DFT results

| formula | symmetry | case | theory | result |
|---|---|---|---|---|
| PdH | F-43m | type: rock salt | the RPA on a second structure type (on r²SCAN's orbitals) | relative energy of the rocksalt phase in the random-phase approximation 13 meV/atom; abs(ΔE_RPA) relative to the B1 phase 13 meV/atom |
| wurtzite lithium bromide | - | - | the RPA on a second structure type (on r²SCAN's orbitals) | relative energy of the rocksalt phase in the random-phase approximation 4 meV/atom; abs(ΔE_RPA) relative to the B1 phase 4 meV/atom |
| zinc-blende manganese telluride | - | type: rock salt | the RPA on a second structure type (on r²SCAN's orbitals) | relative energy of the rocksalt phase in the random-phase approximation 3 meV/atom |